DFT results

Crystal  Case  Functional  Remark  Isotropic hyperfine constant A_iso of ¹H [MHz]  ¹H hyperfine coupling tensor principal component (smallest in magnitude) [MHz]  Intermediate-magnitude principal value of the ¹H hyperfine tensor [MHz]  Strongest principal hyperfine coupling to the hydrogen-1 nucleus [MHz]
InGaZnO₄ (amorphous)  H atom (neighbours Ga at 1.55 Å (which has 2 O); nearest O at 1.77 and 2.83 Å) at an O vacancy holding one H (charge 0; as H on metal; the missing O was bonded to 1 In, 1 Ga and 1 Zn; nearest metals Ga at 1.6 Å, In at 1.8 Å, Ga at 2.6 Å, Ga at 3.5 Å and Ga at 3.6 Å)  DFT-r2SCAN  not checked against measurements; a learned potential made the glass; the structure isn't a minimum in HSE06; this form is never the stable one in HSE06  278  274  275  284